Computed values

We ran r²SCAN on monoclinic Sn4PbGeTe6 [C2/m] and found that its enthalpy of formation is -0.25 eV per atom.

When a freestanding sheet of GaS is calculated with RPBE, the theoretical band gap is 2.36 eV.

We ran Stillinger-Weber (force field) on rhombohedral Hg4S2SeTe [R3m] and found that its elastic constant C44 is 17.45 GPa.

We ran GGA-PBE on rhombohedral AlBN2 [R3m] and found that its lowest zone-centre optic mode frequency (negative when imaginary) is 305.8 1/cm.

When TiVCl6 [P-31m] (+1.6% uniaxial strain along [0001]) is calculated with PBE+D3(BJ), the total magnetic moment per atom is 0.26 μ_B/atom.

We ran optB88-vdW on monoclinic B4N3P [Cm] (biaxial ε∥ = -0.75%, (001) plane) and found that its theoretical band gap is 1.30 eV.

We ran CHGNet 0.3.0 (machine-learned potential) on Cu3Au-type NbIr3 and found that its longitudinal sound velocity vl (polycrystalline) is 4.172 km/s, its transverse sound velocity vt of the polycrystalline aggregate is 1.523 km/s and its Debye temperature ΘD from the average sound velocity is 207.8 K.

When trigonal MoReS4 [P-3m1] (at p = 4 GPa) is calculated with PBE+D3(BJ), the volume per atom is 16.0 Å³ per atom.